Computed values

## Sr$_{4}$PBiO in I4mm, No. 107
MACE-MPA-0+D3(BJ) (machine-learned potential) results
lowest optical-branch frequency at the BZ center (negative for an imaginary mode): 52.17 cm^-1

## K$_{3}$OBr in P4/mbm, No. 127
GGA-PBEsol results
atomic volume: 27.6 Å³ per atom